Relaxed structures from a DFT study of an ordered monolayer of the phosphonic acid C6H2F5O3P (R-PO(OH)2 → RPO3H* + ½ H2, R = pentafluorophenyl) on bare Ta(110)

They can include metastable forms, forms that only their symmetry keeps from distorting, and reference structures, such as a clean host or a free molecule. Many lattices were held, and may come from another functional. Learned potentials proposed many of the starting structures, and made any amorphous part.

A slab (12 C, 10 F, 2 H, 6 O, 2 P and 24 Ta atoms), relaxed in rev-vdW-DF2 with the first 12 atoms held:
56
Lattice="5.7048 8.0679 0 -3.8032 2.6893 0 0 0 36" pbc="T T F"
Ta -1.902 1.345 1
Ta 0.951 1.345 1
Ta 0 4.034 1
Ta 2.852 4.034 1
Ta 1.902 6.723 1
Ta 4.754 6.723 1
Ta 0 0 3.329
Ta -0.951 2.689 3.329
Ta 1.902 2.689 3.329
Ta 0.951 5.379 3.329
Ta 3.803 5.379 3.329
Ta 2.852 8.068 3.329
Ta -2.84 4.044 5.623
Ta 0 4.03 5.642
Ta -0.954 6.716 5.613
Ta 0.952 9.406 5.609
Ta -1.892 1.347 5.655
Ta 1.906 6.721 5.667
Ta -3.788 2.684 7.82
Ta 0.021 8.041 7.811
Ta -0.928 2.701 8.007
Ta -1.891 5.389 8.012
Ta 0.95 5.354 8.074
Ta 2.883 8.05 8.105
O -1.209 2.665 10.198
O -1.993 5.129 10.179
O 1.15 5.669 10.228
O 2.846 7.689 10.196
O 0.147 0.418 10.336
O 3.694 5.338 10.322
H -0.582 1.095 10.488
H -0.208 7.052 10.499
P -2.199 3.714 10.701
P 2.462 6.302 10.701
C -2.188 3.757 12.506
C 2.452 6.372 12.505
F 1.019 9.363 12.535
F -1.698 1.416 12.647
F 1.033 3.393 12.606
F 0.073 6.143 12.7
C 1.331 2.232 13.234
C 3.653 6.552 13.207
C -1.946 2.601 13.262
C 1.292 6.274 13.281
C 1.32 2.253 14.625
C 3.706 6.599 14.594
C -1.944 2.601 14.651
C 1.318 6.323 14.67
F 1.085 9.432 15.231
F -1.679 1.467 15.336
F 1.035 3.397 15.287
C -2.21 3.781 15.343
C 2.532 6.482 15.336
F 0.173 6.226 15.38
F -2.209 3.797 16.683
F 2.57 6.528 16.673

A slab (12 C, 10 F, 2 H, 6 O, 2 P and 24 Ta atoms), relaxed in rev-vdW-DF2 with the first 12 atoms held:
56
Lattice="0 8.0679 0 -5.7048 0 0 0 0 36" pbc="T T F"
Ta -4.754 1.345 1
Ta -1.902 1.345 1
Ta -2.852 4.034 1
Ta 0 4.034 1
Ta -3.803 6.723 1
Ta -0.951 6.723 1
Ta -2.852 0 3.329
Ta 0 0 3.329
Ta -3.803 2.689 3.329
Ta -0.951 2.689 3.329
Ta -4.754 5.379 3.329
Ta -1.902 5.379 3.329
Ta -1.894 1.357 5.639
Ta -0.017 4.019 5.631
Ta -3.795 6.73 5.623
Ta -4.762 1.341 5.658
Ta -2.855 4.043 5.67
Ta -0.948 6.727 5.674
Ta -2.846 0.056 7.844
Ta -4.713 5.353 7.826
Ta -3.871 2.709 7.984
Ta -0.961 2.652 8.069
Ta -1.833 5.432 8.124
Ta -0.028 8.016 8.125
O -1.189 2.557 10.204
O -3.794 2.774 10.211
O -4.656 5.337 10.215
O -1.556 5.453 10.29
O -0.126 7.591 10.288
O -2.715 0.492 10.395
H -1.816 0.049 10.48
H -4.456 4.383 10.484
P -2.536 2.069 10.72
P -0.253 6.118 10.728
F -4.643 0.984 12.54
C -2.563 2.152 12.523
C -0.088 6.123 12.539
F -3.694 4.947 12.625
F -0.454 3.266 12.734
F -2.176 7.249 12.715
C -3.666 1.632 13.214
C -4.69 5.625 13.245
C -1.568 2.75 13.301
C -1.075 6.734 13.318
C -3.786 1.717 14.594
C -4.575 5.745 14.626
C -1.673 2.855 14.685
C -0.982 6.875 14.697
F -4.848 1.168 15.226
C -2.787 2.338 15.339
F -3.515 5.206 15.268
F -0.709 3.475 15.4
C -5.572 6.376 15.363
F -1.95 7.511 15.39
F -2.895 2.43 16.67
F -5.467 6.487 16.692

A slab (12 C, 10 F, 2 H, 6 O, 2 P and 24 Ta atoms), relaxed in rev-vdW-DF2 with the first 12 atoms held:
56
Lattice="-8.5573 0 0 -0.9508 -5.3786 0 0 0 36" pbc="T T F"
Ta -8.557 -4.034 1
Ta -5.705 -4.034 1
Ta -2.852 -4.034 1
Ta -6.656 -1.345 1
Ta -3.803 -1.345 1
Ta -0.951 -1.345 1
Ta -7.607 -2.689 3.329
Ta -4.754 -2.689 3.329
Ta -1.902 -2.689 3.329
Ta -5.705 0 3.329
Ta -2.852 0 3.329
Ta 0 0 3.329
Ta -8.553 -4.031 5.643
Ta -5.707 -4.039 5.641
Ta -3.803 -1.346 5.629
Ta -0.947 -1.347 5.629
Ta -2.846 -4.034 5.674
Ta -6.654 -1.345 5.668
Ta -4.723 -2.688 7.795
Ta -8.542 -0.029 7.808
Ta -2.874 -0.047 8.041
Ta -7.574 -2.711 8.088
Ta -1.849 -2.666 8.063
Ta -5.701 -0.007 8.069
O -3.522 -5.21 10.159
O -2.093 -2.998 10.189
O -7.24 -2.576 10.219
O -5.979 -0.266 10.248
O -1.041 -5.321 10.346
H -8.692 -4.935 10.509
O -4.738 -2.495 10.458
H -3.906 -1.954 10.502
P -2.333 -4.424 10.689
P -6.106 -1.708 10.749
C -2.451 -4.377 12.489
F -0.888 -2.565 12.639
C -6.232 -1.68 12.558
F -3.037 -0.851 12.606
F -7.988 -4.81 12.674
F -5.497 -3.943 12.672
C -3.218 -5.298 13.218
C -1.724 -3.442 13.242
C -5.883 -2.812 13.304
C -6.664 -0.575 13.296
C -3.271 -5.285 14.607
C -1.765 -3.41 14.63
C -5.922 -2.836 14.694
C -6.733 -0.582 14.686
C -2.545 -4.334 15.322
F -0.999 -2.53 15.31
F -3.11 -0.785 15.261
F -8.108 -4.873 15.363
F -5.563 -3.941 15.38
C -6.352 -1.714 15.395
F -2.588 -4.316 16.661
F -6.402 -1.727 16.732

A slab (12 C, 10 F, 2 H, 6 O, 2 P and 28 Ta atoms), relaxed in rev-vdW-DF2 with the first 14 atoms held:
60
Lattice="-9.5081 2.6893 0 -0.9508 -5.3786 0 0 0 36" pbc="T T F"
Ta -2.852 -4.034 1
Ta -9.508 -1.345 1
Ta -6.656 -1.345 1
Ta -3.803 -1.345 1
Ta -0.951 -1.345 1
Ta -7.606 1.345 1
Ta -4.754 1.345 1
Ta -7.606 -2.689 3.329
Ta -4.754 -2.689 3.329
Ta -1.902 -2.689 3.329
Ta -8.557 0 3.329
Ta -5.705 0 3.329
Ta -2.852 0 3.329
Ta 0 0 3.329
Ta -2.857 -4.018 5.646
Ta -9.52 -1.356 5.618
Ta -7.602 1.349 5.619
Ta -6.642 -1.348 5.666
Ta -3.805 -1.349 5.652
Ta -0.969 -1.33 5.684
Ta -4.744 1.336 5.678
Ta -8.588 0.008 7.708
Ta -2.89 0.035 7.825
Ta -7.611 -2.704 7.899
Ta -0.94 -5.317 8.073
Ta -4.742 -2.684 8.062
Ta -1.905 -2.673 8.113
Ta -5.756 -0.035 8.133
O -1.723 -2.269 10.237
O -6.02 -0.342 10.239
O -0.178 -0.153 10.187
O -4.941 -2.704 10.251
O -7.454 -2.548 10.282
O -2.762 -0.024 10.5
H -3.728 -4.431 10.693
H -8.303 -2.252 10.688
P -6.062 -1.788 10.718
P -1.409 -0.868 10.742
C -6.169 -1.788 12.52
C -1.17 -0.924 12.537
F -9.9 -1.924 12.572
F -7.211 0.379 12.601
F -5.282 -4.013 12.677
F -2.869 -2.594 12.764
C -6.716 -0.711 13.238
C -0.248 -0.115 13.221
C -5.762 -2.898 13.278
C -1.947 -1.779 13.332
C -6.809 -0.719 14.626
C -0.112 -0.154 14.605
C -5.835 -2.921 14.666
C -1.825 -1.839 14.716
F -9.675 -2.041 15.221
C -6.359 -1.823 15.349
F -7.348 0.336 15.277
F -5.414 -4.006 15.351
F -2.597 -2.684 15.431
C -0.901 -1.018 15.362
F -6.449 -1.835 16.685
F -0.772 -1.058 16.694

A slab (12 C, 10 F, 2 H, 6 O, 2 P and 28 Ta atoms), relaxed in rev-vdW-DF2 with the first 14 atoms held:
60
Lattice="8.5572 8.0679 0 -3.8032 2.6893 0 0 0 36" pbc="T T F"
Ta -1.902 1.345 1
Ta 0.951 1.345 1
Ta 0 4.034 1
Ta 2.852 4.034 1
Ta 1.902 6.723 1
Ta 4.754 6.723 1
Ta 3.803 9.412 1
Ta 0 0 3.329
Ta -0.951 2.689 3.329
Ta 1.902 2.689 3.329
Ta 0.951 5.379 3.329
Ta 3.803 5.379 3.329
Ta 2.852 8.068 3.329
Ta 5.705 8.068 3.329
Ta -1.898 1.356 5.64
Ta 2.858 4.046 5.633
Ta 4.753 6.715 5.626
Ta 3.798 9.413 5.637
Ta 0.934 1.329 5.653
Ta -0.011 4.024 5.66
Ta 1.909 6.733 5.679
Ta 1.896 2.701 7.771
Ta 5.71 8.077 7.777
Ta -0.961 2.675 8.031
Ta 3.814 5.373 7.991
Ta 2.879 8.103 7.971
Ta 0.954 5.386 8.089
Ta 8.518 8.047 8.137
O -3.562 2.889 10.216
O -0.987 2.99 10.219
O 1.181 5.492 10.201
O 3.768 5.561 10.218
O 2.51 7.717 10.449
O 1.534 2.414 10.635
H 0.607 2.82 10.628
H 5.396 5.445 10.557
P 2.454 6.127 10.746
P -2.302 3.523 10.798
F 6.64 8.945 12.105
C 2.418 5.976 12.545
C -2.339 3.176 12.573
F 0.049 5.583 12.64
F 4.766 6.421 12.7
C -2.142 1.857 13.006
F 0.94 2.732 13.251
C 1.243 5.701 13.262
C 3.589 6.12 13.305
C 1.21 1.44 13.566
C 6.406 9.576 14.353
C 1.24 5.55 14.646
C 3.612 5.958 14.685
F 6.624 8.299 14.734
C -2.614 3.805 14.919
C -2.383 2.49 15.318
F 0.084 5.297 15.298
C 2.427 5.668 15.364
F 4.767 6.073 15.371
F 0.928 2.066 15.841
F -2.394 2.165 16.618
F 2.433 5.515 16.695

A slab (12 C, 10 F, 2 H, 6 O, 2 P and 28 Ta atoms), relaxed in rev-vdW-DF2 with the first 14 atoms held:
60
Lattice="8.5572 8.0679 0 -3.8032 2.6893 0 0 0 36" pbc="T T F"
Ta -1.902 1.345 1
Ta 0.951 1.345 1
Ta 0 4.034 1
Ta 2.852 4.034 1
Ta 1.902 6.723 1
Ta 4.754 6.723 1
Ta 3.803 9.412 1
Ta 0 0 3.329
Ta -0.951 2.689 3.329
Ta 1.902 2.689 3.329
Ta 0.951 5.379 3.329
Ta 3.803 5.379 3.329
Ta 2.852 8.068 3.329
Ta 5.705 8.068 3.329
Ta -1.893 1.35 5.634
Ta -0.007 4.019 5.631
Ta 2.857 4.05 5.65
Ta 1.914 6.744 5.646
Ta 0.952 1.336 5.676
Ta 4.74 6.71 5.655
Ta 3.8 9.408 5.651
Ta 0.962 5.365 7.738
Ta 5.696 8.054 7.777
Ta 4.751 10.736 7.919
Ta -0.923 2.678 8.016
Ta 1.915 2.703 8.103
Ta 3.762 5.373 8.077
Ta 2.861 8.089 8.149
O 1.909 2.436 10.199
O -1.094 2.666 10.213
O 3.833 5.206 10.243
O 2.606 8.116 10.243
O 0.279 0.447 10.554
H -0.416 1.177 10.62
P -2.043 3.723 10.778
H 2.337 5.652 10.944
P 5.165 4.915 10.965
O 1.489 6.072 11.294
F 5.222 7.847 11.349
C 4.992 5.792 12.542
C 4.936 7.196 12.495
F 1.584 3.523 12.633
C -1.806 3.844 12.564
F -1.379 1.495 12.748
C 1.875 2.365 13.265
C -1.519 2.71 13.335
F 4.461 9.301 13.516
C 4.572 7.957 13.601
C 4.731 5.19 13.779
F 0.97 6.534 13.931
C 2.025 2.438 14.648
C -1.364 2.758 14.715
C 4.31 7.323 14.816
C 4.409 5.936 14.913
F 1.881 3.62 15.281
F -1.093 1.633 15.411
C -1.493 3.977 15.381
F 3.959 8.053 15.889
F 4.183 5.328 16.091
F -1.35 4.039 16.712

A slab (12 C, 10 F, 2 H, 6 O, 2 P and 32 Ta atoms), relaxed in rev-vdW-DF2 with the first 16 atoms held:
64
Lattice="-7.6065 5.3786 0 -3.8032 -5.3786 0 0 0 36" pbc="T T F"
Ta -2.852 -4.034 1
Ta -6.656 -1.345 1
Ta -3.803 -1.345 1
Ta -0.951 -1.345 1
Ta -7.607 1.345 1
Ta -4.754 1.345 1
Ta -1.902 1.345 1
Ta -5.705 4.034 1
Ta -4.754 -2.689 3.329
Ta -1.902 -2.689 3.329
Ta -8.557 0 3.329
Ta -5.705 0 3.329
Ta -2.852 0 3.329
Ta 0 0 3.329
Ta -6.656 2.689 3.329
Ta -3.803 2.689 3.329
Ta -2.853 -4.03 5.637
Ta -9.5 -1.336 5.632
Ta -3.793 -1.335 5.632
Ta -7.612 1.332 5.632
Ta -4.757 1.343 5.638
Ta -1.907 1.333 5.632
Ta -6.656 -1.347 5.722
Ta -8.555 4.035 5.721
Ta -4.752 -2.683 7.77
Ta -6.661 2.684 7.77
Ta -8.596 0.025 7.901
Ta -2.889 0.027 7.904
Ta -1.973 -2.775 8.13
Ta -11.333 0.095 8.09
Ta -5.648 0.095 8.129
Ta -3.867 2.584 8.093
O -1.734 -2.324 10.196
O -5.998 -0.279 10.193
O -7.689 5.079 10.244
O -7.357 -2.51 10.25
O -8.482 -0.18 10.353
O -2.654 -0.014 10.36
H -9.386 -0.522 10.58
H -2.63 0.952 10.587
P -7.176 -1.068 10.726
P -1.381 -0.949 10.727
C -7.087 -1.064 12.527
C -1.332 -1.025 12.528
F -5.419 -4.035 12.644
F -4.734 -0.594 12.605
F -8.6 1.977 12.617
F -5.611 3.799 12.657
C -5.909 -0.802 13.238
C -8.76 3.163 13.246
C -8.235 -1.313 13.287
C -1.444 0.15 13.28
C -5.888 -0.764 14.631
C -8.713 3.147 14.637
C -8.242 -1.281 14.674
C -1.403 0.161 14.668
F -4.733 -0.51 15.282
F -8.527 1.983 15.296
F -5.332 -4.061 15.352
C -7.056 -0.998 15.355
C -1.234 -1.043 15.355
F -5.578 3.872 15.362
F -1.185 -1.056 16.694
F -7.043 -0.951 16.694

A slab (12 C, 10 F, 2 H, 6 O, 2 P and 32 Ta atoms), relaxed in rev-vdW-DF2 with the first 16 atoms held:
64
Lattice="7.6064 10.7572 0 -3.8032 2.6893 0 0 0 36" pbc="T T F"
Ta -1.902 1.345 1
Ta 0.951 1.345 1
Ta 0 4.034 1
Ta 2.852 4.034 1
Ta 1.902 6.723 1
Ta 4.754 6.723 1
Ta 3.803 9.412 1
Ta 6.656 9.412 1
Ta 0 0 3.329
Ta -0.951 2.689 3.329
Ta 1.902 2.689 3.329
Ta 0.951 5.379 3.329
Ta 3.803 5.379 3.329
Ta 2.852 8.068 3.329
Ta 5.705 8.068 3.329
Ta 4.754 10.757 3.329
Ta -1.899 1.346 5.624
Ta -2.852 4.029 5.641
Ta 2.844 4.024 5.634
Ta 6.653 9.41 5.638
Ta -0.005 4.026 5.684
Ta 1.907 6.732 5.662
Ta 0.963 9.429 5.655
Ta 3.802 9.411 5.651
Ta 3.798 5.378 7.774
Ta 4.762 10.764 7.836
Ta 3.802 13.436 7.821
Ta -0.976 2.649 8.012
Ta -1.903 5.361 7.976
Ta 2.878 8.095 8.026
Ta 0.947 5.366 8.091
Ta 5.723 8.099 8.136
O 1.736 2.664 10.219
O 0.941 5.129 10.206
O 2.554 7.987 10.209
O 1.781 10.447 10.217
O -0.724 3.141 10.414
H -1.417 3.874 10.532
O 3.925 5.779 10.537
H 3.222 6.505 10.574
P 0.761 3.712 10.74
P 1.591 9.039 10.771
F 4.154 9.518 12.205
C 0.854 3.772 12.541
C 1.827 9.157 12.559
F -2.55 4.104 12.669
F 0.385 6.124 12.658
F 3.309 6.216 13.121
C 3.115 9.394 13.058
C 1.109 2.612 13.288
C 0.683 4.957 13.272
C 0.799 9.065 13.502
C 3.377 9.496 14.42
C 1.234 2.625 14.672
C 0.797 4.993 14.659
C 1.033 9.164 14.87
F 4.634 9.706 14.864
F -2.301 4.179 15.348
F 0.617 6.154 15.324
C 2.33 9.373 15.334
C 1.083 3.827 15.366
F 3.811 6.389 15.743
F 2.569 9.467 16.649
F 1.202 3.856 16.7

A slab (12 C, 10 F, 2 H, 6 O, 2 P and 32 Ta atoms), relaxed in rev-vdW-DF2 with the first 16 atoms held:
64
Lattice="1.9016 10.7572 0 -5.7048 0 0 0 0 36" pbc="T T F"
Ta -4.754 1.345 1
Ta -1.902 1.345 1
Ta -2.852 4.034 1
Ta 0 4.034 1
Ta -3.803 6.723 1
Ta -0.951 6.723 1
Ta -1.902 9.412 1
Ta 0.951 9.412 1
Ta -2.852 0 3.329
Ta 0 0 3.329
Ta -3.803 2.689 3.329
Ta -0.951 2.689 3.329
Ta -1.902 5.379 3.329
Ta 0.951 5.379 3.329
Ta -2.852 8.068 3.329
Ta 0 8.068 3.329
Ta -4.755 1.344 5.647
Ta -1.902 1.345 5.634
Ta 0.004 4.039 5.635
Ta -3.804 6.724 5.641
Ta -0.952 6.724 5.635
Ta -1.906 9.408 5.635
Ta -2.856 4.038 5.728
Ta 0.954 9.409 5.727
Ta -2.865 -0.001 7.784
Ta -0.94 2.69 7.783
Ta 0.919 5.397 7.88
Ta -2.823 8.049 7.88
Ta -5.635 0.108 8.14
Ta -3.874 2.579 8.138
Ta -1.833 5.458 8.096
Ta -0.069 7.989 8.096
O -3.581 2.968 10.22
O -2.093 5.109 10.215
O 0.188 8.336 10.211
O 1.68 10.475 10.226
O -4.586 5.343 10.385
O -3.023 8.099 10.382
H 0.211 5.003 10.591
H -2.116 8.432 10.603
P -3.333 4.38 10.725
P 1.429 9.062 10.725
F -1.189 3.072 12.259
F -0.73 10.341 12.272
C -3.203 4.322 12.525
C 1.293 9.102 12.526
F 0.494 5.559 12.999
F -2.406 7.859 12.989
C -2.1 3.657 13.077
C 0.181 9.747 13.083
C -4.095 4.91 13.428
C -3.525 8.497 13.423
C -1.881 3.583 14.447
C -0.049 9.788 14.453
C -3.895 4.86 14.805
C -3.735 8.518 14.799
F -0.804 2.932 14.934
F -1.139 10.415 14.944
C -2.78 4.199 15.32
C 0.849 9.163 15.32
F 0.925 5.441 15.641
F -2.854 7.921 15.628
F -2.576 4.154 16.643
F 0.636 9.183 16.643

A slab (12 C, 10 F, 2 H, 6 O, 2 P and 32 Ta atoms), relaxed in rev-vdW-DF2 with the first 16 atoms held:
64
Lattice="-0.9508 10.7572 0 -5.7048 0 0 0 0 36" pbc="T T F"
Ta -4.754 1.345 1
Ta -1.902 1.345 1
Ta -5.705 4.034 1
Ta -2.852 4.034 1
Ta -3.803 6.723 1
Ta -0.951 6.723 1
Ta -4.754 9.412 1
Ta -1.902 9.412 1
Ta -2.852 0 3.329
Ta 0 0 3.329
Ta -3.803 2.689 3.329
Ta -0.951 2.689 3.329
Ta -4.754 5.379 3.329
Ta -1.902 5.379 3.329
Ta -5.705 8.068 3.329
Ta -2.852 8.068 3.329
Ta -4.754 1.326 5.611
Ta -1.898 1.371 5.612
Ta -3.806 6.724 5.64
Ta -0.948 6.727 5.59
Ta -5.711 4.024 5.7
Ta -2.861 4.045 5.688
Ta -4.753 9.405 5.693
Ta -1.902 9.421 5.693
Ta -2.699 0.129 7.905
Ta -3.957 2.575 7.93
Ta -1.789 5.516 7.898
Ta -5.836 7.947 7.927
Ta -5.58 0.069 7.986
Ta -1.074 2.632 8.002
Ta -4.622 5.429 7.985
Ta -2.993 8.026 7.994
O -4.146 3.906 9.696
O -1.596 4.129 9.653
O -6.044 9.356 9.666
O -3.486 9.473 9.677
H -3.962 0.976 10.449
H -3.224 6.304 10.413
P -2.873 4.226 10.534
P -4.78 9.625 10.528
O -3.899 0.289 11.204
F -0.578 2.205 11.232
O -3.056 5.646 11.186
F -1.075 7.436 11.442
C -4.708 8.515 11.928
C -2.669 3.153 11.951
C -1.545 2.338 12.164
C -5.697 7.571 12.228
F -2.639 9.502 12.58
F -4.731 3.952 12.838
C -3.621 8.599 12.809
C -3.617 3.196 12.984
C -1.377 1.618 13.342
C -5.603 6.735 13.336
F -0.279 0.856 13.515
F -0.864 5.828 13.585
C -3.51 7.784 13.927
C -3.468 2.49 14.169
C -4.502 6.835 14.185
C -2.339 1.688 14.347
F -2.458 7.906 14.76
F -4.394 2.578 15.142
F -4.394 6.023 15.248
F -2.181 0.989 15.48
